First-principles data

According to r2SCAN meta-GGA, a Ti$_\text{i}$ center in CuAu-ordered Ga$_{0.5}$Al$_{0.5}$As (#115) (chemically ordered alloy) has a distance from the Ti atom to its nearest neighbour, Ga (charge +2) of 2.64 Å and a distance from the Ti atom to its nearest neighbour, Ga (charge +1) of 2.59 Å.